wurtzite AlN, Si-vacancy pair (Si_Al–V_N), charge -3, spin 1/2, about Cs symmetry, nucleus: Al with 4 N at 1.81 to 1.93 Å, 3.24 Å from the atom with the most spin, mean of 2 alike / HSE (remark: the isotropic part lacks core polarization) / ²⁷Al principal hyperfine constant Aii (smallest in magnitude): -4.16 MHz / intermediate-magnitude principal component of A(²⁷Al): -4.70 MHz / ²⁷Al principal hyperfine constant Aii (largest in magnitude): -5.04 MHz
corundum (Al2O3), Ca-Si pair (Ca_Al–Si_Al), charge +1, spin 1/2, about C1 symmetry, nucleus: Al with 6 O at 1.80 to 2.01 Å, 2.0 Å from the atom with the most spin / HSE (remark: the isotropic part lacks core polarization) / ²⁷Al principal hyperfine constant Aii (smallest in magnitude): -13.7 MHz / intermediate-magnitude principal component of A(²⁷Al): -14.8 MHz / ²⁷Al principal hyperfine constant Aii (largest in magnitude): -15.9 MHz